a-InGaZnO4 (low density, 4.75 g/cc), O atom (bonded to 2 In, 1 Ga and 1 Zn; 2.84 Å from the defect) at an O vacancy (charge 0; the missing O was bonded to 2 Ga and 1 Zn; nearest metals Ga at 2.1 Å, Ga at 2.4 Å, Zn at 2.6 Å, In at 3.6 Å and In at 3.6 Å) by HSE06 on r2SCAN geometries (remark: such values missed their lab check; a learned potential made the glass) => oxygen-17 quadrupolar coupling C_Q 4.81 MHz